With LAK on r2SCAN geometries, we obtain for an O atom (bonded to 2 In, 1 Ga and 1 Zn; 2.78 Å from the defect) at interstitial H (charge -1; as a hydroxyl; nearest metals Ga at 2.4 Å, Ga at 2.4 Å, Zn at 2.5 Å, In at 3.1 Å and In at 3.2 Å) in melt-quenched amorphous InGaZnO₄ (quench rate 3 K/ps) (remark: such values missed their lab check; a learned potential made the glass; metals trap two of the electrons, and in HSE06 such forms are almost never as stable as charge +1; includes a lasting rearrangement of the glass) a ¹⁷O NMR quadrupolar coupling parameter C_Q of -1.84 MHz.